With one-shot HSE06 on r2SCAN+rVV10 orbitals and geometries, we obtain for a free-standing (001) slab of polar orthorhombic (Pca21) Hf$_{0.5}$Zr$_{0.5}$O$_{2}$ with 6 cation layers (slab with 2 HF taken up per side in a 26 Å² cell, c as the polar axis, Hf planes alternating with Zr planes, positive/negative faces defined as cut) (remark: not checked against measurements; the film left that phase as it relaxed, and what it became depends on the search; sensitive to the arrangement of H; the k-mesh can miss a band edge) an IP of the P+ surface of 7.31 eV, an IP on the negative side of the polarization of 7.30 eV, a χ (P⁺ surface) of 1.59 eV, an electron affinity of the negative polar surface of 1.59 eV and a calculated band-gap energy (counting any surface states) of 5.7 eV.

Calculations on an unsupported (011) nanosheet comprising 8 cationic layers of m-ZrO$_{2}$ (P21/c) (biaxially strained by -3%, no adsorbates) with r2SCAN+rVV10 (remark: the same calculation in HSE06 missed its lab check; the k-mesh can miss a band edge) yield an ionisation energy from the bulk band edge (mean of both faces) of 7.50 eV.

Calculations on a free-standing (111) film of 5 cation layers cut from monoclinic (P21/c) HfO2 (1×2 cell, bare) with r2SCAN+rVV10 (remark: not checked against measurements; the k-mesh can miss a band edge) yield an ionisation energy (mean of both faces) of 7.18 eV, an electron affinity averaged over both surfaces of 2.63 eV and a calculated band-gap energy (counting any surface states) of 4.5 eV.